Q: What does HSE06 on r²SCAN geometries give for 4H-SiC (P63mc) with Al on 1.56% of the C sites (7.6×10²⁰ cm⁻³) (periodic array of neutral dopants, site beside 4 Si (hexagonal), at the undoped r2SCAN lattice, site symmetry 3m, no spin-orbit coupling) (remark: not checked against measurements; another form is close in energy, and other methods may prefer it)?
A: The computed mean energy of the second-lowest minority-spin impurity band in the gap (above the valence band edge) is 1.59 eV, the computed bottom of the second-lowest minority-spin impurity band in the gap (above the valence band edge) is 1.45 eV, the computed top of the second-lowest minority-spin impurity band in the gap (above the valence band edge) is 1.95 eV, the filling of the second-lowest minority-spin impurity band in the gap is 75 %, the share on Al of the second-lowest minority-spin impurity band in the gap is 21 % and the contribution from atoms neighbouring the Al impurity to the second-lowest-lying minority-spin defect band in the gap is 33 %.

Task: estimate the PBEsol on r²SCAN+rVV10 geometries result for a short-circuited Pd(111)/wurtzite ZnO(0001)/Pd(111) capacitor (8 cation planes thick, fcc Pd strained to fit the film, abrupt single-domain model) (remark: not checked against measurements; sensitive to spin; a band edge is near the Fermi level in r2SCAN+rVV10, so carriers may spill into the film).
Answer: electric field across the film thickness (negative when opposing the polarisation) 0.8 MV/cm